Simulation summary

zinc blende AlN co-doped with 25% Mg and 8.33% Mo on the cation sites, zero stress, one Al32Mg12Mo4N48 special quasirandom structure (SQS) by r2SCAN+rVV10 → effective CN of Al 3.8, average bond distance of Al to its bonded neighbors 1.893 Å, effective CN of Mg 3.8, average bond distance of Mg to its bonded neighbors 2.045 Å, effective CN of Mo 4.0, average bond distance of Mo to its bonded neighbors 1.864 Å
zinc blende AlN co-doped with 12.5% Ca and 12.5% Ge on the cation sites, zero stress, one Al36Ca6Ge6N48 special quasirandom structure (SQS) by r2SCAN+rVV10 → effective CN of Al 3.9, average bond distance of Al to its bonded neighbors 1.900 Å, effective CN of Ge 3.9, average bond distance of Ge to its bonded neighbors 1.881 Å, effective CN of Ca 4.0, average bond distance of Ca to its bonded neighbors 2.236 Å
polar orthorhombic (Pca21) HfO2 with Al on 12.5% of the cation sites and compensating vacancies on 3.12% of the O sites, (111) film at -2% biaxial strain, one quasi-random Hf28Al4O62 cell by r2SCAN+rVV10 (remark: a more distorted form of the stress-free polar phase is lower) → effective CN of Al 4.9, average bond distance of Al to its bonded neighbors 1.881 Å, effective CN of Hf 6.4, average bond distance of Hf to its bonded neighbors 2.104 Å, effective CN of O 3.2, average bond distance of O to its bonded neighbors 2.071 Å
lanthanum-doped zinc blende Al0.83Sc0.17N, 8.33 at.% on the cation sublattice, zero stress, one Al36Sc8La4N48 special quasirandom structure (SQS) by r2SCAN+rVV10 → effective CN of Al 4.0, average bond distance of Al to its bonded neighbors 1.913 Å, effective CN of Sc 4.0, average bond distance of Sc to its bonded neighbors 2.076 Å, effective CN of La 4.0, average bond distance of La to its bonded neighbors 2.320 Å
Li and Ta co-doped wurtzite AlN (12.5% and 12.5% of cation sites, respectively), zero stress, one Al36Li6Ta6N48 special quasirandom structure (SQS) by r2SCAN+rVV10 → effective CN of Al 3.8, average bond distance of Al to its bonded neighbors 1.885 Å, effective CN of Ta 4.0, average bond distance of Ta to its bonded neighbors 1.964 Å, effective CN of Li 3.7, average bond distance of Li to its bonded neighbors 2.023 Å
planar-constrained hexagonal h-AlN with 33.3% of the cations replaced by In, -2% biaxial strain relative to the wurtzite phase's (0001) plane, one Al32In16N48 SQS cell by r2SCAN+rVV10 → effective CN of Al 3.4, average bond distance of Al to its bonded neighbors 1.806 Å, effective CN of In 3.3, average bond distance of In to its bonded neighbors 2.032 Å, effective CN of N 3.0, average bond distance of N to its bonded neighbors 1.847 Å
tetragonal (P42/nmc) phase of ZrO2 doped with Al on 6.25% of cation sites, with 1.56% of the O sites vacant for charge compensation, zero stress, one Zr30Al2O63 special quasirandom structure (SQS) by r2SCAN+rVV10 → effective CN of Al 4.0, average bond distance of Al to its bonded neighbors 1.825 Å, effective CN of Zr 6.5, average bond distance of Zr to its bonded neighbors 2.144 Å, effective CN of O 3.1, average bond distance of O to its bonded neighbors 2.115 Å
wurtzite Al0.67Sc0.33N with substitutional Zn (8.33% of cations) and substitutional O (8.33% of anions), zero stress, one Al28Sc16Zn4N44O4 special quasirandom structure (SQS) by r2SCAN+rVV10 → effective CN of Al 4.0, average bond distance of Al to its bonded neighbors 1.903 Å, effective CN of Sc 4.1, average bond distance of Sc to its bonded neighbors 2.072 Å, effective CN of Zn 3.8, average bond distance of Zn to its bonded neighbors 2.029 Å
scandium-doped wurtzite AlN (16.7% of cation sites) with dopants only in alternate basal planes, Al40Sc8N48 supercell, zero stress by r2SCAN+rVV10 → effective CN of Al 4.0, average bond distance of Al to its bonded neighbors 1.901 Å, effective CN of Sc 4.0, average bond distance of Sc to its bonded neighbors 2.050 Å, effective CN of N 3.9, average bond distance of N to its bonded neighbors 1.917 Å
boron-doped wurtzite Al0.75Sc0.25N (8.33% of cation sites), (0001)-oriented film at +1% biaxial strain, single Al32Sc12B4N48 special quasirandom structure by r2SCAN+rVV10 → effective CN of Al 3.9, average bond distance of Al to its bonded neighbors 1.904 Å, effective CN of B 2.9, average bond distance of B to its bonded neighbors 1.509 Å, effective CN of Sc 4.0, average bond distance of Sc to its bonded neighbors 2.083 Å
planar-constrained hexagonal h-AlN with 50% of the cations replaced by Cr, zero stress, one Al24Cr24N48 special quasirandom structure (SQS) by r2SCAN+rVV10 → effective CN of Al 4.8, average bond distance of Al to its bonded neighbors 1.955 Å, effective CN of Cr 4.9, average bond distance of Cr to its bonded neighbors 2.016 Å, effective CN of N 4.8, average bond distance of N to its bonded neighbors 1.984 Å
wurtzite Al0.67Sc0.33N in which Ca replaces 6.25% of the cations and 2.08% of the N sites are left vacant for charge compensation, zero stress, one Al29Sc16Ca3N47 special quasirandom structure (SQS) by r2SCAN+rVV10 → effective CN of Al 3.9, average bond distance of Al to its bonded neighbors 1.906 Å, effective CN of Sc 4.0, average bond distance of Sc to its bonded neighbors 2.089 Å, effective CN of Ca 3.8, average bond distance of Ca to its bonded neighbors 2.297 Å
wurtzite AlN with Zn on 8.33% of the cation sites and Hf on 8.33% of the cation sites, (0001) film at 0% biaxial strain, one quasi-random Al40Zn4Hf4N48 cell by r2SCAN+rVV10 → effective CN of Al 4.0, average bond distance of Al to its bonded neighbors 1.894 Å, effective CN of Zn 3.9, average bond distance of Zn to its bonded neighbors 2.035 Å, effective CN of Hf 4.0, average bond distance of Hf to its bonded neighbors 2.037 Å
dysprosium-doped wurtzite AlN (25% of cation sites), zero stress, one Al36Dy12N48 special quasirandom structure (SQS) by r2SCAN+rVV10 → effective CN of Al 3.9, average bond distance of Al to its bonded neighbors 1.914 Å, effective CN of Dy 4.1, average bond distance of Dy to its bonded neighbors 2.228 Å, effective CN of N 3.5, average bond distance of N to its bonded neighbors 1.943 Å
B1-phase Al0.75Sc0.25N with Y occupying 8.33% of cation sites, zero stress, one Al32Sc12Y4N48 special quasirandom structure (SQS) by r2SCAN+rVV10 → effective CN of Al 5.7, average bond distance of Al to its bonded neighbors 2.076 Å, effective CN of Sc 5.8, average bond distance of Sc to its bonded neighbors 2.174 Å, effective CN of Y 5.9, average bond distance of Y to its bonded neighbors 2.257 Å
Ca and Ta co-doped wurtzite AlN (8.33% and 4.17% of cation sites, respectively), zero stress, one Al42Ca4Ta2N48 special quasirandom structure (SQS) by r2SCAN+rVV10 → effective CN of Al 3.9, average bond distance of Al to its bonded neighbors 1.898 Å, effective CN of Ca 4.1, average bond distance of Ca to its bonded neighbors 2.241 Å, effective CN of Ta 3.9, average bond distance of Ta to its bonded neighbors 1.936 Å
yttrium-doped zinc blende AlN, 25 at.% on the cation sublattice, zero stress, one Al36Y12N48 special quasirandom structure (SQS) by r2SCAN+rVV10 → effective CN of Al 4.0, average bond distance of Al to its bonded neighbors 1.917 Å, effective CN of Y 4.0, average bond distance of Y to its bonded neighbors 2.212 Å, effective CN of N 3.5, average bond distance of N to its bonded neighbors 1.945 Å
lutetium-doped wurtzite AlN (16.7% of cation sites), zero stress, one Al40Lu8N48 special quasirandom structure (SQS) by r2SCAN+rVV10 → effective CN of Al 4.0, average bond distance of Al to its bonded neighbors 1.904 Å, effective CN of Lu 4.0, average bond distance of Lu to its bonded neighbors 2.150 Å, effective CN of N 3.8, average bond distance of N to its bonded neighbors 1.922 Å
Mg and Si co-doped wurtzite AlN (8.33% and 8.33% of cation sites, respectively), (0001)-oriented film at 0% biaxial strain, single Al40Mg4Si4N48 special quasirandom structure by r2SCAN+rVV10 → effective CN of Al 3.9, average bond distance of Al to its bonded neighbors 1.885 Å, effective CN of Mg 4.0, average bond distance of Mg to its bonded neighbors 2.024 Å, effective CN of Si 3.9, average bond distance of Si to its bonded neighbors 1.780 Å
planar-constrained hexagonal h-Al0.67Sc0.33N with 8.33% of the cations replaced by La, +3% biaxial strain relative to the wurtzite phase's (0001) plane, one Al28Sc16La4N48 SQS cell by r2SCAN+rVV10 → effective CN of Al 3.9, average bond distance of Al to its bonded neighbors 1.932 Å, effective CN of Sc 4.4, average bond distance of Sc to its bonded neighbors 2.098 Å, effective CN of La 4.7, average bond distance of La to its bonded neighbors 2.323 Å
zirconium-doped wurtzite Al0.75Sc0.25N (6.25% of the cation sites) with 2.08% compensating cation vacancies, (0001)-oriented film at 0% biaxial strain, single Al32Sc12Zr3N48 special quasirandom structure by r2SCAN+rVV10 → effective CN of Al 4.0, average bond distance of Al to its bonded neighbors 1.902 Å, effective CN of Sc 4.0, average bond distance of Sc to its bonded neighbors 2.086 Å, effective CN of Zr 4.5, average bond distance of Zr to its bonded neighbors 2.104 Å
Ca and Zr co-doped wurtzite AlN (16.7% and 16.7% of cation sites, respectively), (0001)-oriented film at -3% biaxial strain, single Al32Ca8Zr8N48 special quasirandom structure by r2SCAN+rVV10 → effective CN of Al 3.9, average bond distance of Al to its bonded neighbors 1.891 Å, effective CN of Ca 4.0, average bond distance of Ca to its bonded neighbors 2.257 Å, effective CN of Zr 3.9, average bond distance of Zr to its bonded neighbors 2.051 Å
wurtzite Al0.75Sc0.25N with Mg on 8.33% of the cation sites and Ti on 8.33% of the cation sites, stress-free, one quasi-random Al28Sc12Ti4Mg4N48 cell by r2SCAN+rVV10 → effective CN of Al 3.9, average bond distance of Al to its bonded neighbors 1.901 Å, effective CN of Ti 4.0, average bond distance of Ti to its bonded neighbors 1.924 Å, effective CN of Sc 4.0, average bond distance of Sc to its bonded neighbors 2.081 Å
zinc blende AlN co-doped with 12.5% Mg and 12.5% Ti on the cation sites, zero stress, one Al36Mg6Ti6N48 special quasirandom structure (SQS) by r2SCAN+rVV10 → effective CN of Al 4.0, average bond distance of Al to its bonded neighbors 1.896 Å, effective CN of Ti 3.9, average bond distance of Ti to its bonded neighbors 1.915 Å, effective CN of Mg 4.0, average bond distance of Mg to its bonded neighbors 2.046 Å